Computed values

the surface reaction Al(N(CH₃)₂)2(ads) + RuF₅(ads) → Al(N(CH₃)₂)2F(ads) + RuF₄(ads) on Al/Ru-terminated RuAl(110) was studied in rev-vdW-DF2 (remark: this method missed its lab check; a lower path, on which other bonds change too, may exist), where its transition-state energy relative to the separately adsorbed reactants equals 0.42 eV.
Within r²SCAN with semicore states, an O atom (bonded to 3 In at 2.09 to 2.23 Å) in a-In–Ga–Zn–O with cation ratio In:Ga:Zn = 5:1:6 (defect-free, quenched sample 6) (remark: such values missed their lab check; a learned potential made the glass) is found to have a ¹⁷O quadrupole coupling C_Q (eQV_zz/h) of 4.59 MHz.
Within rev-vdW-DF2, the reaction Si₂H₆* → SiH₃SiH₂* + H* on Si-terminated NiSi₂(111) precovered with 5.2 CH₂CHCH₂ per nm² (1.15 nm² cell) (remark: the layer has a lower arrangement that the search missed; the surface itself rearranges; counts from the reactant's rearranged layer; the search may have missed a lower arrangement of the layer) is found to have a d(Si–H) at the transition state for the bond being cleaved of 3.11 Å, an absolute value of the transition-state imaginary frequency, frozen slab of 546 cm^-1, a net Bader charge on the adsorbate in the activated complex of -0.67 e and an E_ZPE(TS) − E_ZPE(IS) of -0.09 eV.
Within B2GP-PLYP-D3(BJ)//ωB97X-D3(BJ), the gas-phase dissociative ionization e⁻ + NbCl4(OiPr) → NbCl3(OiPr) + Cl⁺ + 2 e⁻ (remark: not checked against measurements) is found to have a thermodynamic threshold (T = 0 K) of 16.24 eV.